Computed values

[optB88-vdW//rev-vdW-DF2] the reaction CH2CHCH2* → CH2CCH2* + H* on Mo(321) (remark: not checked against measurements): reaction energy at infinite separation of the adsorbed species = 0.03 eV
[r2SCAN+rVV10] F-doped silicon oxide (SiOF) with 7 at.% F (amorphous Si₃₆F₈O₆₈ model), reaction Si-F + HF → Si-F + HF of one molecule with one Si-F bond, one 1.58 Å bond sampled as typical, leaving F initially bonded to 1 Si, attacked Si lying 1.58 Å from its F neighbour and 1.60, 1.61 and 1.61 Å from its three O neighbours (remark: this method missed its lab check on reaction energies; the glass is a bond-switching model; an exchange, so it measures only a rearrangement of the glass): net reaction energy (zero at infinitely separated molecule and glass, byproduct evolved as free gas, exothermic negative) = 0.00 eV
[rev-vdW-DF2] reaction AlH(acac)* → Al(acac)* + H* on Ir(111), acac: acetylacetonate (remark: this method puts whole depositions too far uphill): reaction energy at infinite separation of the adsorbed species = 0.07 eV
[rev-vdW-DF2] *CH₃C(C)C(CH₂)O → *CH₃C(C)C(CH)O + *H over Ru(0001) (remark: not checked against measurements): reaction energy at infinite separation of the adsorbed species = 0.04 eV
[optB88-vdW//rev-vdW-DF2] elementary step SiHCl* → SiH* + Cl* on the Si-terminated (011) surface of PtSi (axes b < a < c) (remark: not checked against measurements): reaction energy at infinite separation of the adsorbed species = -0.35 eV
[HSE06-D3(BJ)//r2SCAN+rVV10] amorphous HfO₂ with 6.7×10¹⁴ OH/cm², reaction O-H* + HfCl4 → O-HfCl3* + HCl at a full inhibitor layer of (dimethylamino)trimethylsilane (bound by SiMe3(NMe2) + H* → SiC3H9* + C2H7N; 2.5 per nm²), less one molecule per cell,, 1.19 nm² supercell (remark: not checked against measurements; one patch of a glass that a learned potential made; other bonds change too): reaction energy from the separated reactants to the separated products = -1.01 eV
[HSE06-D3(BJ)//r2SCAN+rVV10] bare amorphous Al₂O₃ substrate, reaction Hf(NEtMe)4 → Hf(NEtMe)3* + NEtMe* (Hf(NEtMe)4 = tetrakis(ethylmethylamido)hafnium), 1.11 nm² supercell (remark: not checked against measurements; one patch of a glass that a learned potential made): ΔE, separated reactants → adsorbed products = -3.51 eV
[PBE0-D3(BJ) on r2SCAN+rVV10 geometries] amorphous Si₂N₂O network, reaction Si-N + HBr → Si-Br + H-N of one molecule with one Si-N bond, single bond of length 1.72 Å chosen for a low saddle-point energy, nearest neighbours 1 O and 3 N for the attacked Si and 3 Si for the leaving N, angles to the bond at the latter 87° and 122° (remark: the same calculation in r2SCAN+rVV10 missed its lab check on reaction energies; a learned potential made the glass; the attacked bond doesn't fully break): energy change on reaction, starting from the free gas and the gas-free glass (negative when favoured) = 0.15 eV